DFT results

| compound | case | method | r(Rh–Si) for the extra bond linking the two reactants [Å] | Mayer bond order (MBO) of the additional Rh–Si bond linking the reactants | r(Rh–H) for the extra bond linking the two reactants [Å] | Mayer bond order (MBO) of the additional Rh–H bond linking the reactants | Hirshfeld charge of the first reactant fragment [e] |
|---|---|---|---|---|---|---|---|
| post-reaction complex for the gas-phase ligand metathesis RhCl3 + SiH2Cl2 → RhHCl2 + SiHCl3 | singlet spin state | ωB97X-D3(BJ) | 2.31 | 0.70 | 1.69 | 0.37 | -0.20 |